Calculated properties

| Crystal | Case | Method | Remark | QCC C_Q for In-115 [MHz] |
|---|---|---|---|---|
| amorphous In-Ga-Zn oxide (In:Ga:Zn = 2:1:2) | In atom (bonded to 6 O; 3.49 Å from the defect) at an O vacancy holding one H (charge -1; as H on metal; the missing O was bonded to 1 In, 1 Ga and 2 Zn; nearest metals Ga at 1.5 Å, In at 1.9 Å, Zn at 2.2 Å, In at 3.0 Å and In at 3.6 Å) | HSE06 on r2SCAN geometries | such values missed their lab check, which had only other elements; a learned potential made the glass; metals trap two of the electrons, and in HSE06 such forms are almost never as stable as charge +1 | 257 |